Calculated properties

SSc₂Se (112̄0) (P6₃/mmc, hexagonal), 7.3 Å film; LDA; DOS within ~0.4 eV of EF 0.764 states/eV per atom
C₂SbSnZr₄ (P6̄m2, hexagonal), neutral Zr-site vacancy (site 2 of 2), 32-atom cell; vdW-DF2; DOS within ~0.4 eV of EF 0.443 states/eV per atom
Ba₄CaO₁₂Sn₃ (Im3̄m, cubic), neutral Sn-site vacancy, 40-atom cell; PBEsol; DOS within ~0.4 eV of EF 0.941 states/eV per atom
IrAl3 (P63/mmc), Cd substituting for Ir, 25% Cd; HSE06 (remark: doubtful: the cells may differ in a second way, such as a distortion that only some of them made, so their differences needn't come from the stated change); DOS within ~0.4 eV of EF 0.211 states/eV per atom